Calculated properties

At the r2SCAN level, Nd2O2Te (I4/mmm) shows a per-axis rms displacement of Nd atoms from equilibrium at 298 K of 0.075 Å, a per-axis rms displacement of O atoms from equilibrium at 298 K of 0.082 Å and a per-axis rms displacement of Te atoms from equilibrium at 298 K of 0.104 Å.
According to r2SCAN, BiS$_{3}$Sc (#161) has a per-axis rms displacement of Bi atoms from equilibrium at 298 K of 0.111 Å, a per-axis rms displacement of Sc atoms from equilibrium at 298 K of 0.097 Å and a per-axis rms displacement of S atoms from equilibrium at 298 K of 0.104 Å.